First-principles data

[r2SCAN] tetragonal Hg2OsO6 (P42/mnm, No. 136): ρ_calc = 9.39 g cm⁻³, E_hull (compound itself excluded from the hull) = 190 meV/atom, cohesive energy of the solid = 3.46 eV atom⁻¹, DOS at EF = 0.07 per eV per atom
[r2SCAN] hexagonal Ce3O (P6322, No. 182): ρ_calc = 7.23 g cm⁻³, E_hull (compound itself excluded from the hull) = 144 meV/atom, cohesive energy of the solid = 5.09 eV atom⁻¹, DOS at EF = 1.72 per eV per atom
[r2SCAN] tetragonal Hf2Zr2O (P4/mmm, No. 123): ρ_calc = 9.99 g cm⁻³, E_hull (compound itself excluded from the hull) = 55 meV/atom, cohesive energy of the solid = 6.57 eV atom⁻¹, DOS at EF = 0.67 per eV per atom
[r2SCAN] trigonal SnO2 (P321, No. 150): ρ_calc = 7.01 g cm⁻³, E_hull (compound itself excluded from the hull) = 55 meV/atom, cohesive energy of the solid = 4.75 eV atom⁻¹ [expt.: SnO2 (P42/mnm): density 7 g/cm³ (288 to 298 K), cohesive energy 1381.1 kJ/mol (atomisation enthalpy at 298 K)]
[r2SCANh] rhombohedral Ga16Al15Si2As31 (R3m, No. 160): ρ_calc = 4.46 g cm⁻³
[r2SCAN] Pd3Pb (Pm-3m): ρ_calc = 12.96 g cm⁻³, E_hull (compound itself excluded from the hull) = -64 meV/atom, cohesive energy of the solid = 4.10 eV atom⁻¹, DOS at EF = 0.17 per eV per atom [expt.: density 13.32 g/cm³ (synthetic)]
[r2SCAN+rVV10] Ba16OTe15 (R3m): ρ_calc = 5.01 g cm⁻³, cohesive energy of the solid = 4.49 eV atom⁻¹
[r2SCAN] V7Te (Im-3m): ρ_calc = 7.15 g cm⁻³, E_hull (compound itself excluded from the hull) = 139 meV/atom, cohesive energy of the solid = 4.39 eV atom⁻¹, DOS at EF = 0.78 per eV per atom
[r2SCAN+rVV10] monoclinic LaSbS3 (P21/c, No. 14): ρ_calc = 4.61 g cm⁻³, E_hull (compound itself excluded from the hull) = 36 meV/atom, cohesive energy of the solid = 4.64 eV atom⁻¹
[r2SCAN] Cu7S4 (P63/mmc), no spin: ρ_calc = 5.08 g cm⁻³, cohesive energy of the solid = 3.73 eV atom⁻¹, DOS at EF = 0.246 per eV per atom [expt.: Cu7S4 (anilite, Pnma): density 5.68 g/cm³ (X-ray density)]
[PBEsol] monoclinic K3Na3Sb2O8 (P2, No. 3): ρ_calc = 4.09 g cm⁻³, E_hull (compound itself excluded from the hull) = 17 meV/atom
[r2SCAN] YCuSeS (P3m1): ρ_calc = 5.02 g cm⁻³, E_hull (compound itself excluded from the hull) = 2 meV/atom, cohesive energy of the solid = 4.89 eV atom⁻¹
[r2SCAN+rVV10] Laves phase CsBi2 (Fd-3m, No. 227): ρ_calc = 8.05 g cm⁻³, E_hull (compound itself excluded from the hull) = -42 meV/atom, cohesive energy of the solid = 2.36 eV atom⁻¹, DOS at EF = 0.43 per eV per atom
[r2SCAN+rVV10] tetragonal NbIr2 (P4/mcc, No. 124): ρ_calc = 16.63 g cm⁻³, E_hull (compound itself excluded from the hull) = 478 meV/atom, cohesive energy of the solid = 7.49 eV atom⁻¹, DOS at EF = 0.94 per eV per atom
[r2SCAN] cubic Hf2CO (Fd-3m, No. 227): ρ_calc = 13.16 g cm⁻³, E_hull (compound itself excluded from the hull) = 111 meV/atom, DOS at EF = 0.22 per eV per atom
[r2SCAN] In14Hf7Zr13N30 (Pm): ρ_calc = 7.58 g cm⁻³, E_hull (compound itself excluded from the hull) = 36 meV/atom, cohesive energy of the solid = 5.93 eV atom⁻¹, DOS at EF = 0.08 per eV per atom
[r2SCAN] monoclinic Cu2SiSe3 (Cc, No. 9): ρ_calc = 5.25 g cm⁻³, E_hull (compound itself excluded from the hull) = 18 meV/atom, cohesive energy of the solid = 3.70 eV atom⁻¹ [expt.: density 5.237 g/cm³ (β, monoclinic, X-ray density)]
[r2SCAN] half-Heusler HoPdSb: ρ_calc = 9.35 g cm⁻³, E_hull (compound itself excluded from the hull) = -160 meV/atom
[r2SCAN] Ag5V2O8 (P1): ρ_calc = 5.68 g cm⁻³, E_hull (compound itself excluded from the hull) = 35 meV/atom, cohesive energy of the solid = 4.38 eV atom⁻¹
[r2SCAN+U] tetragonal PbNi19O20 (P4/nmm, No. 129): ρ_calc = 6.86 g cm⁻³, E_hull (compound itself excluded from the hull) = 28 meV/atom
[r2SCAN+rVV10] BaLa3S4 (P63/mmc): ρ_calc = 5.30 g cm⁻³, E_hull (compound itself excluded from the hull) = 26 meV/atom, cohesive energy of the solid = 5.84 eV atom⁻¹, DOS at EF = 0.48 per eV per atom
[r2SCAN] monoclinic LiCaLaWO6 (Pc, No. 7): ρ_calc = 6.36 g cm⁻³, E_hull (compound itself excluded from the hull) = 13 meV/atom, cohesive energy of the solid = 6.26 eV atom⁻¹
[r2SCAN+rVV10] tetragonal Li3In3SiTe4Se4 (P-4, No. 81): ρ_calc = 4.58 g cm⁻³, E_hull (compound itself excluded from the hull) = 13 meV/atom, cohesive energy of the solid = 3.33 eV atom⁻¹
[r2SCAN] trigonal Nb3Hg2B4 (P-3m1, No. 164): ρ_calc = 10.29 g cm⁻³, E_hull (compound itself excluded from the hull) = 136 meV/atom, cohesive energy of the solid = 5.51 eV atom⁻¹, DOS at EF = 0.41 per eV per atom
[r2SCAN] V5Mn4Fe2 (I4/mmm): ρ_calc = 6.84 g cm⁻³, E_hull (compound itself excluded from the hull) = -2 meV/atom, cohesive energy of the solid = 4.35 eV atom⁻¹, DOS at EF = 0.40 per eV per atom
[r2SCAN] monoclinic Ca2HfTiO6 (P21/c, No. 14): ρ_calc = 5.61 g cm⁻³, E_hull (compound itself excluded from the hull) = 12 meV/atom, cohesive energy of the solid = 6.76 eV atom⁻¹
[r2SCAN+rVV10] Ta15NbW16O87Te (Cm): ρ_calc = 6.44 g cm⁻³, E_hull (compound itself excluded from the hull) = 76 meV/atom, cohesive energy of the solid = 6.88 eV atom⁻¹
[r2SCAN-L] orthorhombic NbNi2Cu2 (Cmcm, No. 63): ρ_calc = 8.97 g cm⁻³, DOS at EF = 0.68 per eV per atom
[r2SCAN+U] triclinic Cu5AuGe5BO18 (P1, No. 1): ρ_calc = 3.97 g cm⁻³, E_hull (compound itself excluded from the hull) = 86 meV/atom
[r2SCAN+U] monoclinic NiAl5O9 (Cc, No. 9): ρ_calc = 4.34 g cm⁻³, E_hull (compound itself excluded from the hull) = 32 meV/atom
[r2SCAN] triclinic Lu6PdCl10 (P-1, No. 2): ρ_calc = 5.43 g cm⁻³, E_hull (compound itself excluded from the hull) = 83 meV/atom, cohesive energy of the solid = 4.55 eV atom⁻¹
[r2SCAN+rVV10] trigonal CsTi11Bi3 (P-3m1, No. 164): ρ_calc = 6.42 g cm⁻³, E_hull (compound itself excluded from the hull) = 26 meV/atom, cohesive energy of the solid = 4.34 eV atom⁻¹, DOS at EF = 0.55 per eV per atom